First-principles data

At the DFT (PBEsol) level, TiTaO4 (I-4m2) (-0.8% biaxial strain in the (001) plane) shows a magnetic moment of 0.12 μB per atom. At the DFT-LDA level, monoclinic Al2 Cu3 Ni2 Pt3 (Pm) (at the lattice parameters of Ni2Cu3Ag3Al2) shows a magnetic moment of 0.08 μB per atom.